PbGa2O4 [Cc, monoclinic], +1.5% isotropic strain within the (001) plane
functional: GLLB-SC
remark: doubtful
effective mass of electrons: 0.85 m0

HfTi3O8 [C2/m], +0.75% shear strain between [100] and [010]
functional: GFN1-xTB (tight binding)
remark: doubtful
effective mass of electrons: 1.30 m0

hexagonal CdTe, +3% (0001) biaxial strain, out-of-plane dimension fixed
functional: revPBE
effective mass of electrons: 0.05 m0
observed: unstrained CdTe (zincblende, F-43m): electron mass = 0.1 m_e

2H-GaP, [1-100] axis strained uniaxially by +1.5%
functional: DFT-PBEsol
effective mass of electrons: 0.17 m0
observed: GaP (F-43m): electron mass = 0.25 m_e (n-type, cyclotron mass, B along [100], pulsed-field cyclotron resonance)